oxygen vacancy near the a-HfO2/a-InGa3Zn2O8 interface (5.5 Å into the amorphous HfO2 from interface 2, total charge +2, reaction: H in the O vacancy + H on a nearby anion → the vacancy + H2) was studied in r2SCAN + transition-state theory with a kT/h prefactor (remark: one path at one site in one model; not checked against measurements), where its log10 of the ZPE-corrected forward rate constant in s⁻¹ at 125 °C equals -7.0 and its log10 of the ZPE-corrected forward rate constant in s⁻¹ at 400 °C equals 1.4.
the Br–Nb pair (neutral atoms, isolated) (lowest electronic state found, relative to the separated-atom limit) was studied in scalar-relativistic LDA (remark: not checked against measurements), where its interaction energy at a separation of 0.3 Å equals 9014.4 eV, its interaction energy at a separation of 0.35 Å equals 6019.7 eV, its interaction energy at a separation of 0.4 Å equals 4186.9 eV, its interaction energy at a separation of 0.45 Å equals 3042.9 eV, its interaction energy at a separation of 0.5 Å equals 2211.3 eV and its interaction energy at a separation of 0.6 Å equals 1176.3 eV.
Within r²SCAN, a Zn atom (bonded to 4 O; 3.77 Å from the defect) at an O vacancy (charge +2; the missing O was bonded to 1 In and 3 Zn; nearest metals Zn at 1.7 Å, In at 2.0 Å, Zn at 2.6 Å, Zn at 3.1 Å and Zn at 3.2 Å) in amorphous In-Zn oxide (In:Zn = 1:3) (remark: such values missed their lab check; a learned potential made the glass) is found to have a ⁶⁷Zn C_Q of 20.0 MHz and a quadrupolar asymmetry of 0.80.
An In atom (bonded to 6 O at 2.07 to 2.34 Å) (the lower in coupling of 2 such) in amorphous In2O3 (pristine, quenched model 1) was studied in HSE06 on r2SCAN geometries (remark: such values missed their lab check, which had only other elements; a learned potential made the glass), where its ¹¹⁵In C_Q equals -149 MHz.
Within r2SCAN+rVV10, the etch step (*Ge)(*GeH)(*Si)SiH + F2(g) → (*GeH)(*Si)SiHF + *GeF (F2 breaking the Si-Ge back bond) on Si0.5Ge0.5(100)-(2×1):H (one H per dimer atom) (Si site with initial bond lengths Si–H 1.49 Å, Si–Si 2.36 Å, Si–Ge 2.40 and 2.45 Å, cleavage of the 2.40 Å bond, 1.22 nm² surface cell) (remark: not checked against measurements; one random arrangement of the alloy) is found to have an E(product) − E(separated reactants) of -6.31 eV.
Interstitial Ti in C (Fd-3m) (in the lowest form on its migration path) was studied in PBEsol (remark: the same calculation in r2SCAN missed its lab check), where its relaxation volume in charge state 0 equals 20.2 Å³.
Within HSE06, a B-for-Cu substitution in cuprite Cu2O (remark: a further charge may be stable; a charge may not be stable) is found to have a most positive stable charge of 2 e.
Within r²SCAN, an H atom (neighbours Ga at 1.55 Å (which has 3 O); nearest O at 2.71 and 2.76 Å) at an O vacancy holding one H (charge 0; as H on metal; the missing O was bonded to 3 Ga; nearest metals Ga at 1.9 Å, Ga at 1.9 Å, Ga at 2.0 Å, Ga at 3.6 Å and Zn at 3.7 Å) in non-crystalline Ga-Zn oxide of metal composition Ga:Zn = 5:1 (remark: a learned potential made the glass; this form is never the stable one in HSE06) is found to have a s-channel spin population in the atom's projector augmented-wave sphere of 0.026 electrons.